Simulation summary

Within r2SCAN on HSE06 geometries, substitutional Mg in cubic C in Fd-3m (charge +1, spin 3/2, about Td symmetry, nucleus: C with 4 C at 1.52 to 1.54 Å, 3.69 Å from the atom with the most spin, mean of 12 alike) is found to have a Voronoi spin population of the atom of 0.011 electrons.